Calculated properties

Calculations on dolomite CaMgC2O6 [R-3] (+1% uniaxial strain along [0001]) with LDA yield a theoretical direct band gap of 5.383 eV.

With HSE06, we obtain for AgCuGeS$_3$SeSr [#1] (at 8 gigapascals) (remark: doubtful: this method may have relaxed the cell to another structure than the given one) a theoretical direct band gap of 1.563 eV.

With SOGGA11-X, we obtain for MgS$_6$V$_2$ [#12] (-1.5% (001) biaxial strain) a theoretical direct band gap of 3.315 eV.

With rSCAN, we obtain for BiCl$_6$Li$_2$Na [#146] a theoretical direct band gap of 4.411 eV.

Calculations on LiScC [F-43m] (+2% uniaxial strain along [111], other dimensions held) with PBE0 yield a theoretical direct band gap of 2.337 eV.

Calculations on ordered Zn$_{0.5}$Hg$_{0.5}$S [#31] (+1.5% (001) biaxial strain) with M06-2X yield a theoretical direct band gap of 3.913 eV.

Calculations on CuGaTe$_4$Zn$_2$ [#121] (+0.8% (100) biaxial strain) with GLLB-SC yield a theoretical direct band gap of 1.282 eV.

With HSE06, we obtain for galena (PbS) [Fm-3m] a theoretical direct band gap of 0.793 eV. As measured, it has a smallest direct gap of 0.41 eV (rocksalt, 300 K, direct).

With HSE12, we obtain for hexagonal InGaO3 [P63/mmc] a theoretical direct band gap of 4.038 eV. Experiment gives InGaO3 (β-Ga2O3 type, C2/m) a band gap of 3.3 eV (approximate).

With HSE06, we obtain for InLuO$_8$W$_2$ [#164] (in the ScInW$_2$O$_8$ lattice) a theoretical direct band gap of 4.926 eV.

Calculations on Al8P5Sb3 [Pm] (+2.25% biaxial strain in the (010) plane) with optB86b-vdW yield a theoretical direct band gap of 0.511 eV.

Calculations on SrCaTi2N4 [P4mm] with DSH yield a theoretical direct band gap of 2.228 eV.